With PBEsol ΔSCF on r2SCAN+rVV10 geometries, we obtain for a surface Ti atom (bonded to 5 O, and to O of the adsorbate; 0.7 Å below the adsorbate-free surface's top heavy atom) beside intact adsorbed CF3COOH on clean (101) face of TiO2 in the anatase structure (at a coverage of 0.86/nm²) (remark: its lab check passed, but had no case like this; less sure for a transition metal in a compound) a Ti 2p3/2 core-level shift with respect to the substrate line of 0.10 eV.